transition-state theory on optB88-vdW//r2SCAN+rVV10 (no better than guessing on published processes) predicts that the initial uptake of (ethylcyclopentadienyl)(pyrrolyl)ruthenium with no inhibitor on clean Ru(0001) vs. amorphous Ta$_{2}$O$_{5}$ with 4.7 OH/nm² (precursor gas at 10 Pa) (remark: r2SCAN+rVV10 missed its lab check on sticking probabilities; first steps on ideal surfaces, not a film's selectivity; one patch of a glass that a learned potential made; the slab has a lower form; this approach missed its lab check on selectivity; uptake on Ru(0001) may be too high; uptake on Ta2O5 may be too high) has a log10 of the Ru(0001)/Ta$_{2}$O$_{5}$ uptake rate ratio at 150 °C of 0.0, a log10 of the Ru(0001)/Ta$_{2}$O$_{5}$ uptake rate ratio at 250 °C of 0.0 and a log10 of the Ru(0001)/Ta$_{2}$O$_{5}$ uptake rate ratio at 350 °C of 0.2.